DFT results

* tetragonal SmFe4Al8 (space group I4/mmm, tetragonal): r2SCAN ΔH_f -0.4 eV/atom
* rhombohedral NbBe3 (space group R-3m, rhombohedral): r2SCAN ΔH_f -0.3 eV/atom